formula; symmetry; case; functional; remark; result
Hf3Se2; I4/mmm, tetragonal; in the unit cell of Hf3Te2; rVV10; without LO-TO splitting; ω_max(Γ) 191 1/cm
ordered InP0.5Sb0.5; Pmc21, orthorhombic; -; DFT-PBEsol; -; average volume per atom 29.7 Å³/atom
MgScPtRh; F-43m; -; DFT-PBEsol; -; bulk modulus B 146 GPa
TiTaAlC; P63mc; -; r2SCAN+SOC; -; average volume per atom 14.0 Å³/atom
Mg3Ga2O6; R3m, rhombohedral; -; DFT (LDA); doubtful; harmonic mean of the directional hole effective masses 2.479 m₀
Hf2ZrSnSe8; P3m1, trigonal; -; r2SCAN+D3(BJ); -; harmonic mean of the directional hole effective masses 0.302 m₀
rocksalt zirconium carbide; Fm-3m, cubic; -; WC; -; electronic density of states near the Fermi level (within about 0.4 eV) 0.159 states/eV per atom
ZrTaAl; Imma; -; DFT (LDA); -; ΔHf -0.26 eV/atom